Calculated properties

LAK on r2SCAN+rVV10 geometries run on 2H-WSe2:Os (P63/mmc, [Os] = 6.7×10²⁰ cm⁻³, 4.17% of W sites), bulk layered crystal, periodic neutral dopants, undoped r2SCAN+rVV10 lattice, site symmetry mm2, no SOC (remark: not checked against measurements) finished: shift on doping of the lowest level into which the valence band edge splits = -0.093 eV, spectral weight of the lowest level into which the valence band edge splits = 85 %, shift on doping of the second-lowest level into which the valence band edge splits = 0.294 eV, spectral weight of the second-lowest level into which the valence band edge splits = 11 %
DFT-r2SCAN run on 4H-SiC (P63mc) with Tl on 2.78% of the Si sites (1.3×10²¹ cm⁻³), periodic array of neutral dopants, site beside 4 C (hexagonal), at the undoped r2SCAN lattice, site symmetry 3m, no spin-orbit coupling (remark: not checked against measurements; another form is close in energy, and other methods may prefer it; the valence band edge is ill-defined) finished: shift on doping of the lowest level into which the valence band edge splits (majority spin) = -0.260 eV, spectral weight of the lowest level into which the valence band edge splits (majority spin) = 44 %, shift on doping of the second-lowest level into which the valence band edge splits (majority spin) = 0.218 eV, spectral weight of the second-lowest level into which the valence band edge splits (majority spin) = 51 %
TASK on r2SCAN geometries run on F-43m CdTe containing 2.3×10²⁰ cm⁻³ of Sb_Te defects (1.56% of Te sites), non-SOC calculation, ordered array of charge-neutral dopants, undoped r2SCAN+rVV10 cell parameters (remark: not checked against measurements; its carriers are neither clearly free nor bound; the valence band edge is ill-defined) finished: shift on doping of the lowest level into which the valence band edge splits = -0.160 eV, spectral weight of the lowest level into which the valence band edge splits = 31 %, shift on doping of the second-lowest level into which the valence band edge splits = 0.131 eV, spectral weight of the second-lowest level into which the valence band edge splits = 68 %
LAK on r2SCAN geometries run on MgZnO2, Pmc2₁ phase, with 12.5% of Zn replaced by Zr (2.6 × 10^21 cm^-3), atomically ordered alloy, neutral dopants on a regular lattice, r2SCAN cell of the dopant-free crystal, SOC off (remark: not checked against measurements; the host is distorted throughout the cell; the valence band edge is ill-defined) finished: shift on doping of the lowest level into which the valence band edge splits = -0.483 eV, spectral weight of the lowest level into which the valence band edge splits = 12 %, shift on doping of the second-lowest level into which the valence band edge splits = -0.066 eV, spectral weight of the second-lowest level into which the valence band edge splits = 45 %
HSE06 on r2SCAN geometries run on Zn2SnO4 (P4122) with 25% of the Sn sites occupied by Ti (3.1×10²¹ cm⁻³), periodically doped with neutral impurities, r2SCAN cell parameters from before doping, excluding SOC (remark: not checked against measurements) finished: shift on doping of the lowest level into which the valence band edge splits = 0.008 eV, spectral weight of the lowest level into which the valence band edge splits = 73 %, shift on doping of the second-lowest level into which the valence band edge splits = 0.080 eV, spectral weight of the second-lowest level into which the valence band edge splits = 22 %
LAK on r2SCAN geometries run on Zn2SnO4 (P4122) with 6.25% of the Zn sites occupied by W (1.5×10²¹ cm⁻³), neutral dopant in a periodic supercell, site coordinated by 6 O, undoped r2SCAN lattice parameters, site symmetry 2, without SOC (remark: not checked against measurements) finished: shift on doping of the lowest level into which the valence band edge splits (majority spin) = -0.443 eV, spectral weight of the lowest level into which the valence band edge splits (majority spin) = 11 %, shift on doping of the second-lowest level into which the valence band edge splits (majority spin) = -0.084 eV, spectral weight of the second-lowest level into which the valence band edge splits (majority spin) = 43 %, shift on doping of the third-lowest level into which the valence band edge splits (majority spin) = 0.011 eV, spectral weight of the third-lowest level into which the valence band edge splits (majority spin) = 29 %